First-principles data

At the DD-r2SCAN level, C on O's site next to Sn on Si's site in alpha-quartz SiO2 (P3221) (in its lowest form at each charge) (remark: the supercell may bias an open shell's anisotropy; not checked against measurements) shows a lowest eigenvalue of the elastic dipole tensor in charge state -1, with the Fermi level at the VBM (positive for lattice expansion) of 1.6 eV, a P_2 (principal elastic dipole components ordered P_1 ≤ P_2 ≤ P_3, positive = expansive), q = -1, E_F = E_VBM of 4.4 eV and a highest principal component of the elastic dipole tensor, P_max (charge state -1, Fermi level at the valence band maximum, positive for expansion of the host) of 11.5 eV.
According to r2SCAN, a complex of aluminum on the zirconium site and tantalum on the hafnium site (AlZr–TaHf) in ordered Hf0.5Zr0.5O2 (Pc, monoclinic) (an ordered alloy, in its lowest form at each charge) (remark: not checked against measurements) has a lowest eigenvalue of the elastic dipole tensor in charge state -2, with the Fermi level at the VBM (positive for lattice expansion) of -4.9 eV, a P_2 (principal elastic dipole components ordered P_1 ≤ P_2 ≤ P_3, positive = expansive), q = -2, E_F = E_VBM of 0.2 eV and a highest principal component of the elastic dipole tensor, P_max (charge state -2, Fermi level at the valence band maximum, positive for expansion of the host) of 9.7 eV.
At the DD-r2SCAN level, a complex of substitutional sulfur and substitutional selenium (SSi–SeSi) in silicon (in its lowest form at each charge) shows a lowest eigenvalue of the elastic dipole tensor in charge state +1, with the Fermi level at the VBM (positive for lattice expansion) of -0.8 eV, a P_2 (principal elastic dipole components ordered P_1 ≤ P_2 ≤ P_3, positive = expansive), q = +1, E_F = E_VBM of -0.8 eV and a highest principal component of the elastic dipole tensor, P_max (charge state +1, Fermi level at the valence band maximum, positive for expansion of the host) of 10.9 eV.
According to DD-r2SCAN, a complex of fluorine on the oxygen site and yttrium on the hafnium site (FO–YHf) in orthorhombic hafnia (Pca21, orthorhombic) (in its lowest form at each charge) (remark: not checked against measurements) has a P_min (q = 0), lowest principal value of the elastic dipole tensor P_ij (P > 0 for expansion) of 6.8 eV, a second-largest principal component of the elastic dipole tensor for charge state 0 (positive if the defect expands the lattice) of 9.0 eV and a largest principal value of the elastic dipole tensor in charge state 0 (positive for lattice expansion) of 13.2 eV.